DFT results

According to DFT-HSE06, PdBrF (P2/c) has a calculated band gap Eg of 1.78 eV.